- orthorhombic palladium monosilicide, (110) face, film thickness 4.4 Å: HSE06 work function 4.85 eV